{"compound": "Sc-doped Σ7 (21-30)[0001] symmetric tilt grain boundary of hcp Ru", "system": "solute replacing Ru at 2.3 Å from the GB plane, coverage of 1 atom per 0.61 nm²", "method": "DFT (r2SCAN)", "remark": "this method missed its lab check", "solute segregation energy, referenced to a substitutional site in bulk Ru (negative values favour segregation) [eV]": -0.86}